Simulation summary

Crystal; Symmetry; System; Method; Remark; Result
Rh(hfac)(CO)2* → Rh(hfac)(CO)* + CO* on Rh(211) + 5.6 O/nm²; -; 1.78 nm² cell, hfac: hexafluoroacetylacetonate; optB88-vdW//rev-vdW-DF2; "the same calculation in rev-vdW-DF2 missed its lab check on clean surfaces' barriers; it binds differently on the clean surface"; transition-state energy relative to that on the clean surface, both referenced to the gas phase 1.75 eV
a-Al2O3 with 7.2 surface OH sites per nm²; -; "band of the bend of OH bonded to two Al (the 4th highest in wavenumber of 4 such; one mode per cell) at the reacting site after the step O-H* + HfCl4 → O-HfCl3* + HCl, slab model with a cell area of 1.1 nm²"; rev-vdW-DF2; "not checked against measurements; one small patch, and a learned potential made the glass; other bonds also changed, which the equation doesn't show; the product may have lower forms"; infrared band strength per cell for out-of-plane polarisation 26 km/mol
amorphous Ga-Zn oxide (Ga:Zn = 5:1); -; "Ga atom (bonded to 4 O; 3.81 Å from the defect) at an O vacancy with one H 2.0 Å away (charge -1; as H on metal; the missing O was bonded to 3 Ga; the metals nearest to the vacant site are Ga at 1.2 Å, Ga at 1.5 Å, Ga at 2.9 Å, Ga at 3.3 Å and Ga at 3.5 Å)"; LAK on r2SCAN geometries; "such values missed their lab check; a learned potential made the glass; metals trap two of the electrons; includes a lasting rearrangement of the glass"; ⁷¹Ga C_Q 12.3 MHz
amorphous Ga-Zn-O with Ga:Zn = 1:2; -; "O atom (bonded to 1 Ga and 3 Zn; 2.77 Å from the defect) at an O vacancy holding two H (charge 0; as two H on metals; the missing O was bonded to 2 Ga and 1 Zn; nearest metals Zn at 1.7 Å, Ga at 2.3 Å, Ga at 2.3 Å, Zn at 3.4 Å and Ga at 3.4 Å)"; LAK on r2SCAN geometries; "such values missed their lab check; a learned potential made the glass"; electric quadrupole coupling constant C_Q of the O-17 nucleus -2.35 MHz
silicon vacancy close to the Si(111)/SiO2 interface; -; in Si, 1.9 Å from interface 1, site coordinated by 4 Si, E_F at the Si VBM, chemical potential referenced to Si; r2SCAN meta-GGA; "one site in one model; a nearby site is lower; a lower state of another sort isn't counted; not checked against measurements"; "formation energy, charge state 0 3.17 eV; formation energy, charge state -1 3.97 eV"
amorphous In2O3; -; O atom (neighbours In at 2.12 Å (which has 5 O), In at 2.14 Å (6 O), In at 2.22 Å (5 O), In at 2.28 Å (6 O)), no defects, quench #7; r2SCAN ΔSCF; "not checked against measurements; a learned potential made the glass"; XPS chemical shift ΔE_b of the O 1s level relative to its mean in the defect-free film 0.51 eV
the aqueous cleavage of the Si-Ge bond of Si(GeH3)(OH)F-GeH3 (a cluster model of SiGe) by OH⁻; -; 3 further explicit waters, etchant at 1 mol/L, associative path; LC-ωPBE-D3(BJ)/SMD//B3LYP-D4; "this method missed its lab check; the change with temperature is unreliable; ωB97M-V's barriers for Ge and SiGe are far above those from measured etch rates"; lg(k/s⁻¹) per bond from Eyring theory at 80 °C and c(etchant) = 1 mol/L 6.5
S2 W1; -; S primary knock-on atom (PKA), 2H polytype, bonded to 3 W, 150-atom supercell at 0 K, r2SCAN+rVV10 lattice, recoil along [-1 0.24 0.76 0.03], 38° off a bond direction, passing 0.9 Å from the S atom 3.0 Å ahead, single trajectory at 20.6 eV recoil; r2SCAN molecular dynamics; -; "distance of the primary knock-on atom (PKA) from its initial position at 4.07 fs 0.45 Å; distance of the primary knock-on atom (PKA) from its initial position at 5.13 fs 0.56 Å; distance of the primary knock-on atom (PKA) from its initial position at 8.5 fs 0.89 Å; distance of the primary knock-on atom (PKA) from its initial position at 12.44 fs 1.21 Å; distance of the primary knock-on atom (PKA) from its initial position at 18.28 fs 1.59 Å; distance of the primary knock-on atom (PKA) from its initial position at 27.07 fs 2.10 Å"
InGaZnO4; P2/m; W on In's site, Ga and Zn ordered in rows, charge +1, spin 1, on the In site with 6 O at a mean 2.19 Å, about C2h symmetry, nucleus: Zn with 4 O at 1.96 to 2.04 Å, 3.55 Å from the atom with the most spin, mean of 4 alike; r2SCAN on HSE06 geometries; "sensitive to the k-mesh; the isotropic part lacks core polarization"; "isotropic hyperfine coupling constant of ⁶⁷Zn 3.25 MHz; Zn-67 anisotropic HFCC A_dip (A∥ = A_iso + 2A_dip) 0.17 MHz"
Pca2₁ HfO2 with Y on 3.12% and V on 3.12% of the cation sites; -; σ = 0, single SQS configuration, Hf30YVO64; r2SCAN+rVV10; not checked against measurements; "a-axis lattice constant 5.252 Å; b-axis lattice parameter 5.019 Å; c 5.050 Å"
protolytic elimination of CH4 from AlH(CH3)2 + H2 to form AlH2(CH3) in the gas phase; -; -; ωB97X-D3(BJ); -; "entropy of activation at 298 K with respect to the free reactants (singlet channel, 1 bar standard state) -121.4 J/(mol K); zero-point energy correction to the activation enthalpy from separated reactants (singlet pathway) 14.8 kJ mol⁻¹"
protolytic elimination of HCl from PtHCl(CO)2 + H2 to form PtH2(CO)2 in the gas phase; -; -; ωB97M-V//ωB97X-D3(BJ); -; "Eckart transmission coefficient for the highest-energy transition state at 100 °C 1.4; Eckart transmission coefficient for the highest-energy transition state at 200 °C 1.2; Eckart transmission coefficient for the highest-energy transition state at 300 °C 1.2; Eckart transmission coefficient for the highest-energy transition state at 400 °C 1.1"